DFT results

KFr₃Po₂ (space group P4̄m2, No. 115) was studied in r2SCAN+rVV10, where its electron mass (in the ab plane) equals 0.26 m_e and its electron mass (along c) equals 0.27 m_e.